When SnCs2Sb2S6 (space group No. 147) is calculated with r2SCAN+rVV10, the ΔE(VB1–VB2) is 0.14 eV.
When DyRh5Si3 (space group P63/m) is calculated with r²SCAN, the electronic DOS at the Fermi energy is 0.36 per eV per atom.
We ran r²SCAN on Mg2NF (space group No. 166) and found that its conduction-band effective mass is 0.34 m₀.
We ran r²SCAN on Zn3NbTi4 (space group No. 47) and found that its normalized volume derivative of the magnetic moment, (V/M)(dM/dV) is 2.05 and its bulk modulus under hydrostatic loading is 120 GPa.
We ran r²SCAN on NbMo8 (space group I4/mmm) and found that its Bader partial charge averaged over Nb sites is 0.65 e and its Bader partial charge averaged over Mo sites is -0.08 e.
We ran r²SCAN on Rh3PtSi2 (space group Pmc21) and found that its unscreened free-electron (Drude) plasma energy is 3.18 eV, its minimum Drude plasma frequency over polarization directions is 2.56 eV, its lowest plasmon excitation energy is 23.16 eV, its fraction of incident sunlight absorbed by an opaque specimen is 42 %, its luminous transmittance of a 10 nm thick film is 24 % and its spectral width of the hyperbolic regime is 0.00 eV.
When Ta4MnS8 (space group No. 194) is calculated with r²SCAN, the B0 is 72 GPa.
We ran HSE06 on RhPdTe (space group No. 62) and found that its calculated energy band gap is 0.00 eV.